Ga3Ag2Mg2 in C2/m, monoclinic
functional: r2SCAN meta-GGA
average QTAIM atomic volume of Mg: 7.3 Å^3
average QTAIM atomic volume of Ag: 25.6 Å^3
average QTAIM atomic volume of Ga: 21.0 Å^3

Li2CoMnP2O8 in P2_1/m, monoclinic
functional: HSE06 hybrid DFT
highest Mn on-site moment magnitude within atom-centered spheres: 4.24 μ_B
highest Co on-site moment magnitude within atom-centered spheres: 2.64 μ_B

MoCdTeO6 in P-42_1m, tetragonal
functional: r²SCAN+rVV10
shear modulus G: 26.4 GPa
E-modulus: 70.2 GPa
Poisson's ratio σ: 0.33
D_calc: 5.76 g/cm3
bulk modulus of elasticity: 64.3 GPa
universal anisotropy index (5G_V/GR + KV/KR − 6): 1.2
observed: density 5.682 g/cm³ (tetragonal, X-ray density from lattice parameters)

NpAc3Rb4Te8 in R-3m, rhombohedral
functional: r²SCAN+rVV10
width of the fully spin-polarized energy window below the VBM: 0.63 eV
fully spin-polarised energy range at the bottom of the conduction band: 0.14 eV

Ca3Pd2Al2 in Pbcm
functional: r2SCAN meta-GGA
mean Bader charge on calcium atoms: 1.34 e
mean Bader charge on palladium atoms: -2.22 e
mean Bader charge on aluminum atoms: 0.21 e

C16H14O2S in P-1, triclinic
functional: r²SCAN+rVV10
average QTAIM atomic volume of C: 10.6 Å^3
average QTAIM atomic volume of H: 6.7 Å^3
average QTAIM atomic volume of O: 16.1 Å^3
average QTAIM atomic volume of S: 16.1 Å^3

SmNdNa2S4 in P2/m, monoclinic
functional: r2SCAN meta-GGA
electron DOS effective mass: 1.0 m_e
effective density of states in the conduction band at 300 K: 2.6e+19 per cm³
energy separation between the two lowest conduction bands: 0.02 eV
effective mass of a hole (m*h): 1.4 m_e
mdh*: 4.6 m_e
hole effective density of states (Nv) at 300 K: 2.5e+20 per cm³

Co3MnSc2 in P6_3/mmc, hexagonal
functional: r2SCAN meta-GGA
average volume per atom: 14.4 Å3/atom

K4FrH5 in C2/m, monoclinic
functional: r²SCAN+rVV10
ΔHf: -0.27 eV per atom

W2InNaO8 in P2/c, monoclinic
functional: HSE06 hybrid DFT
calculated minimum direct energy gap: 4.82 eV
calculated E_gap with SO coupling: 4.76 eV
calculated spin-orbit-corrected direct band-gap energy: 4.79 eV

NbOI2Cl in C2
functional: r²SCAN+rVV10
number of 4d electrons per niobium atom in filled states: 3.1
occupied Nb 4d band center relative to the valence band maximum: -3.58 eV
number of 2p electrons per oxygen atom in filled states: 4.7
occupied O 2p band center relative to the valence band maximum: -3.87 eV
number of 5p electrons per iodine atom in filled states: 5.1
occupied I 5p band center relative to the valence band maximum: -1.57 eV

congolite (Fe3B7O13Cl)
functional: r²SCAN+U shifted to the HSE06 gap
long-wavelength refractive index: 1.74
electronic dielectric constant: 3.03
refractive index at a wavelength of 589 nm: 1.76
Δn (long-wavelength limit): 0.022
optical anisotropy Δn (589 nm): 0.023
Abbe value: 58
observed: refractive index 1.731 (congolite, at 589 nm, along c)

Cs2SrAs2O7 in C2/c
functional: r²SCAN shifted to the HSE06 gap
energy at which direct absorption first reaches 1 per micrometre: 6.28 eV
calculated absorption threshold measured from the band-gap energy: 0.48 eV
energy at which direct absorption first reaches 10 per micrometre: 6.92 eV
α_dir(589 nm): 0.00 per μm
ideal solar cell efficiency η (thickness L = 0.5 μm, direct absorption): 0.0 %

NbRb3PoSe3 in R3m, rhombohedral
functional: HSE06 hybrid DFT
calculated minimum direct energy gap: 2.44 eV
calculated E_gap with SO coupling: 1.99 eV
calculated spin-orbit-corrected direct band-gap energy: 1.99 eV

Ta3Si in I-4, tetragonal
functional: r2SCAN meta-GGA
unscreened Drude plasma frequency ħω_p: 1.86 eV
minimum Drude plasma frequency over polarization directions: 1.61 eV
lowest-energy plasmon: 21.31 eV
solar absorptance of an opaque sample: 43 %
T_lum (film thickness 10 nm): 20 %
energy width ΔE of the hyperbolic window: 0.00 eV

TlCs2F6 in Fm-3m, cubic
functional: r2SCAN meta-GGA
number of 2p electrons per fluorine atom in filled states: 5.6
F 2p-band center vs. EF (occupied states): -1.49 eV

La5Se5S2 in C2/m, monoclinic
functional: r²SCAN+rVV10
energy width ΔE of the hyperbolic window: 0.28 eV
average interband ε₂ between 800 and 2500 nm: 2.8

In3Zn3Mg10 in P-62m, hexagonal
functional: r2SCAN meta-GGA
D_calc: 3.81 g/cm3

RuLuCa2O6 in P2_1/c, monoclinic
functional: r2SCAN meta-GGA
maximum sphere-projected spin moment: 1.59 μ_B
mean spin-splitting energy over the uppermost 1 eV of the occupied bands: 0.028 eV
avg. spin splitting (CBM to CBM + 1 eV): 0.016 eV
relative energy of the lowest-lying non-altermagnetic spin structure (lowest altermagnet taken as zero): -1.0 meV per magnetic atom

Hf5Ge2Si2 in Cmce, orthorhombic
functional: r2SCAN meta-GGA
colour parameter L*: 74
CIELAB a* (+ red, − green): 1
b* coordinate in CIELAB colour space: 2
metric chroma C*ab: 2

Cu3Ni4Fe in I4/mmm, tetragonal
functional: r2SCAN meta-GGA
colour parameter L*: 85
CIELAB a* (+ red, − green): 1
b* coordinate in CIELAB colour space: 3
metric chroma C*ab: 3

Zn4NiSc in C2/m, monoclinic
functional: r2SCAN meta-GGA
average volume per atom: 15.1 Å3/atom

Zr6Ti12O in R-3m
functional: r2SCAN meta-GGA
average QTAIM atomic volume of Zr: 22.4 Å^3
average QTAIM atomic volume of Ti: 17.3 Å^3
average QTAIM atomic volume of O: 9.6 Å^3

Al5Ir4Ta in P4/mmm, tetragonal
functional: r2SCAN meta-GGA
reflectivity (450 nm): 43 %
reflectivity (550 nm): 51 %
reflectivity (633 nm): 55 %
reflectivity (650 nm): 56 %